We ran DFT-HSE06 on TiWCSi (space group R3m, No. 160) (-2.4% (0001) biaxial strain) and found that its calculated energy gap is 0.00 eV.